{"formula": "BrC9Li2", "sg": "P-3m1, trigonal", "xc": "r2SCAN meta-GGA", "magnetic moment [μB/atom]": 0.00}
{"formula": "HfRu2Si(110) surface", "sg": "Fm-3m, cubic", "xc": "r2SCAN meta-GGA", "surface energy [J/m2]": 2.40}
{"formula": "Ni2Be3Si", "sg": "R3m", "xc": "r2SCAN meta-GGA", "density [g/cm³]": 5.27, "energy above competing phases [meV/atom]": 81, "cohesive energy [eV/atom]": 4.54, "states at Fermi level [per eV per atom]": 0.28}
{"formula": "CoNi3P8", "sg": "R-3", "xc": "r2SCAN meta-GGA", "density [g/cm³]": 5.00, "energy above competing phases [meV/atom]": 56, "cohesive energy [eV/atom]": 4.23, "states at Fermi level [per eV per atom]": 0.29}
{"formula": "La3Ga5O12", "sg": "Ia-3d", "case": "temperature: 300", "xc": "Boltzmann equation in r2SCAN", "mean width of the phonons, as a share of their frequency, at 300 K by the Boltzmann equation in r2SCAN [%]": 1.90}
{"formula": "CPrRe2Si", "sg": "Cmcm, orthorhombic", "xc": "r2SCAN, with independent particles", "film's extinction coefficient k at 365 nm": 2.41, "film's refractive index n at 365 nm": 2.72}
{"formula": "BeLiP", "sg": "F-43m, cubic", "xc": "r2SCAN+rVV10", "formation energy [eV/atom]": -0.58}
{"formula": "CaCeN4Y2", "sg": "C2/m, monoclinic", "case": "temperature: 300", "xc": "Boltzmann equation in PET-OMat, on a structure that the potential relaxed and DFT didn't", "mean lattice thermal conductivity at 300 K by the Boltzmann equation in a learned potential [W/(m K)]": 6.95, "lattice thermal conductivity in its best direction at 300 K by the Boltzmann equation in a learned potential [W/(m K)]": 8.46, "lattice thermal conductivity in its worst direction at 300 K by the Boltzmann equation in a learned potential [W/(m K)]": 5.85, "ratio of the best direction's lattice thermal conductivity to the worst's at 300 K by the Boltzmann equation in a learned potential": 1.45, "mean lattice thermal conductivity with one isotope of each element at 300 K by the Boltzmann equation in a learned potential [W/(m K)]": 6.96, "mean width of the phonons, as a share of their frequency, at 300 K by the Boltzmann equation in a learned potential [%]": 2.51}
{"formula": "CdGePb2Te4", "sg": "R-3m, rhombohedral", "case": "start: r²SCAN, carriers: holes", "xc": "G₀W₀@r2SCAN", "hole mass by G0W0, in the lightest direction [mₑ]": 0.28, "hole mass by G0W0, in the heaviest direction [mₑ]": 0.85, "assured density-of-states mass of the holes by G0W0 [mₑ]": 0.49, "complexity factor of the holes by G0W0": 1.6, "assured complexity factor of the holes by G0W0": 1.6}
{"formula": "Ga6LiSi", "sg": "R-3m, rhombohedral", "xc": "r2SCAN+rVV10", "density [g/cm³]": 4.77, "energy above competing phases [meV/atom]": 30, "cohesive energy [eV/atom]": 3.17}
{"formula": "GeLi3Pt4", "sg": "R-3m, rhombohedral", "xc": "r2SCAN meta-GGA", "magnetic moment [μB/atom]": 0.00}
{"formula": "HoNaTe2", "sg": "R-3m, rhombohedral", "case": "carriers: electrons", "xc": "PBEsol, with HSE06's band energies", "electrons' density-of-states mass on HSE06's bands [mₑ]": 1.19}
{"formula": "AgAlGeTe4", "sg": "I-4, tetragonal", "case": "temperature: 300", "xc": "r2SCAN+rVV10", "lattice thermal conductivity along c at 300 K by the Boltzmann equation in r2SCAN [W/(m K)]": 2.57}
{"formula": "ordered ZnI2.5Cl0.5(11-1) surface", "sg": "C2, monoclinic", "xc": "r2SCAN meta-GGA", "remark": "may be polar", "surface energy [J/m2]": 0.19}
{"formula": "BiFeO3(111) surface", "sg": "P4mm, tetragonal", "xc": "r2SCAN+U", "surface energy [J/m2]": 0.96}
{"formula": "Al6Ca6Ga6Hf6La6O48SbSc", "sg": "P1, triclinic", "xc": "r2SCAN meta-GGA", "volume [Å³/atom]": 12.9}